Simulation summary

gaseous ScBr3, 10 Pa in N₂ diluent (100 Pa) by ωB97M(2)//PBE0-D3(BJ) (remark: not checked against measurements) => log10 of the thermodynamic equilibrium fraction of formula units found as monomers at T = 100 °C -7.6, log10 of the thermodynamic equilibrium fraction of formula units found as monomers at T = 200 °C -4.6, log10 of the thermodynamic equilibrium fraction of formula units found as monomers at T = 300 °C -2.6, log10 of the thermodynamic equilibrium fraction of formula units found as monomers at T = 400 °C -1.2
In-terminated InP(001) capped with Al₂O₃, Al atom (bonded to 5 O at 1.73 to 1.92 Å; 3.5 Å into the amorphous Al2O3 from the interface) in a stack by r²SCAN ΔSCF on HSE06 geometries (remark: atoms' shifts narrowly missed their lab check; one small model of the interface; the frozen core made Al's shifts 12% off in test molecules) => Al 2p core-level shift with respect to the mean binding energy in the a-Al₂O₃ interior -0.47 eV
gaseous MoCl2Br3⁺, singlet, cation of: tribromodichloromolybdenum by B2GP-PLYP-D3(BJ)//ωB97X-D3(BJ) (remark: a ground state's spin is unsure) => E(triplet) − E(singlet) 0.74 eV
zinc-blende GaAs (F-43m), S on As's site, charge +1, no free-carrier scattering, 1e20 defects/cm³ by PBEsol (partly with r²SCAN force constants) + T-matrix and Boltzmann transport (remark: the same calculation in r2SCAN missed its lab check on dopants that give free carriers; the defect's scattering is probably a little low) => mean phonon scattering rate at 0.5 THz due solely to defect-induced IFC changes 0.0022 ns⁻¹, mean phonon scattering rate at 1 THz due solely to defect-induced IFC changes 0.052 ns⁻¹, mean phonon scattering rate at 1.5 THz due solely to defect-induced IFC changes 0.83 ns⁻¹, mean phonon scattering rate at 2 THz due solely to defect-induced IFC changes 6.3 ns⁻¹, mean phonon scattering rate at 3 THz due solely to defect-induced IFC changes 5.2 ns⁻¹, mean phonon scattering rate at 4 THz due solely to defect-induced IFC changes 10 ns⁻¹